amorphous InGaZnO4 generated with a cooling rate of 3 K/ps, Ga atom (bonded to 4 O; 3.71 Å from the defect) at interstitial H (charge -1; as H on metal; nearest metals Zn at 1.6 Å, Zn at 1.8 Å, Ga at 3.0 Å, Zn at 3.4 Å and Zn at 3.4 Å); DFT (r2SCAN) (remark: not checked against measurements; a learned potential made the glass; usually not the lowest form at this charge; includes a lasting rearrangement of the glass; without the cell's charged background, about 0.2 eV higher per unit of positive charge; with the core hole its sign may differ); ΔEB(Ga 1s, initial state) with respect to the pristine-film Ga average: -0.25 eV; ΔEB(Ga 1s, initial state) with respect to the same site in the defect-free cell: 0.06 eV